Simulation summary

| Compound | System | Theory | Remark | Charge-transition level (0/-2) above the valence band edge of bixbyite In₂O₃ [eV] |
|---|---|---|---|---|
| O_i near the a-Al₂O₃/bixbyite In₂O₃(001) interface | 0.0 Å into the amorphous Al2O3 from interface 2, bonded to 2 Al + 1 O at charge +2, bonded to 4 In at charge -2 | TASK | one site in one model; the defect moves or rebonds away from this site; the same calculation in HSE06 missed its lab check | 1.73 |